{"formula": "La3RhIn3Sn2", "sg": "P31m, No. 157", "case": "neutral missing tin atom, 27-atom cell, from the pure elements", "xc": "HSE06", "remark": "doubtful: it includes the strain energy of another functional's geometry", "formation energy [eV]": 1.97}
{"formula": "MgHg4Zn3S8", "sg": "P3m1, No. 156", "case": "neutral zinc-on-mercury antisite (site 2 of 4), 48-atom cell, from the pure elements", "xc": "r²SCAN+rVV10", "formation energy [eV]": -1.65}